Calculated properties

crystal & case & method & remark & initial-state O 1s binding energy relative to the average for oxygen in the defect-free film [eV] & ΔE$_B$(O 1s, initial state) with respect to the same site in the defect-free cell [eV] \\
\hline
amorphous InGaZnO4 of low density (5.24 g/cm³) & O atom (bonded to 1 In and 2 Ga; 3.22 Å from the defect) at an O vacancy holding one H (charge -1; as H on metal; the missing O was bonded to 1 In, 1 Ga and 1 Zn; nearest metals Zn at 1.6 Å, Ga at 2.1 Å, In at 2.7 Å, In at 3.6 Å and In at 3.7 Å) & r2SCAN & not checked against measurements; a learned potential made the glass; metals trap two of the electrons, and in HSE06 such forms are almost never as stable as charge +1; includes a lasting rearrangement of the glass; without the cell's charged background, about 0.2 eV higher per unit of positive charge; with the core hole its sign may differ & -0.41 & -0.58 \\
amorphous In-Ga-Zn oxide (In:Ga:Zn = 3:1:1) & O atom (bonded to 2 In, 1 Ga and 1 Zn; 2.62 Å from the defect) at interstitial H (charge +1; as a hydroxyl; nearest metals Ga at 2.5 Å, Zn at 2.6 Å, In at 2.7 Å, In at 2.9 Å and In at 3.1 Å) & r2SCAN & not checked against measurements; a learned potential made the glass; without the cell's charged background, about 0.2 eV higher per unit of positive charge; with the core hole its sign may differ & 0.21 & -0.09 \\
amorphous mixed oxide of indium, gallium and zinc in the atomic proportions 2:1:1 & O atom (bonded to 3 In and 1 Ga; 3.89 Å from the defect) at interstitial H (charge +1; as a hydroxyl; nearest metals Ga at 2.4 Å, In at 2.5 Å, Zn at 2.6 Å, In at 2.6 Å and Zn at 3.0 Å) & r2SCAN & not checked against measurements; a learned potential made the glass; without the cell's charged background, about 0.2 eV higher per unit of positive charge; with the core hole its sign may differ & 0.53 & 0.06 \\
amorphous In-Ga-O with In:Ga = 3:1 & O atom (bonded to 3 In; 2.67 Å from the defect) at interstitial H (charge +1; as a hydroxyl; nearest metals In at 2.5 Å, In at 2.7 Å, In at 2.7 Å, In at 2.9 Å and In at 3.2 Å) & r2SCAN & not checked against measurements; a learned potential made the glass; without the cell's charged background, about 0.2 eV higher per unit of positive charge; with the core hole its sign may differ & 0.20 & 0.19 \\